Calculated properties

[optB86b-vdW] CsRbNa4Cu2S4 in Cmmm, #65 (remark: doubtful: the cell and its end members may not have kept one structure): E_mix (ref. CsNa2CuS2 and RbNa2CuS2, both I4/mmm) = 0.829 meV per atom